First-principles data

BaSrRu2O6 in I-42m, Sb_Ru, substituted fraction x = 1/6 / r²SCAN / a-axis lattice constant: 5.620 Å / lattice parameter c: 8.057 Å / average distance from the dopant site to its 6 nearest neighbors: 1.985 Å / ΔV/V (per-atom volumes): 1.197 %
boron disulfide in P2_1/c, Te_S (site 2 of 4), x_Te = 3.12% / r2SCAN+D3(BJ) / a-axis lattice constant: 6.897 Å / b: 10.53 Å / lattice parameter c: 7.782 Å / average distance from the impurity site to its closest neighbour: 2.138 Å / ΔV/V (per-atom volumes): 1.573 %
ordered ZrS0.4Se1.6 in C2/m / r2SCAN+D3(BJ) / a-axis lattice constant: 13.87 Å / b: 3.764 Å / lattice parameter c: 14.40 Å
Ca2Zn4Ga3Si in P-4m2, Al_Zn (site 3 of 3), substituted fraction x = 1/12 / r²SCAN / a-axis lattice constant: 4.171 Å / lattice parameter c: 10.75 Å / average distance from the dopant site to its 5 nearest neighbors: 2.566 Å / ΔV/V (per-atom volumes): 0.887 %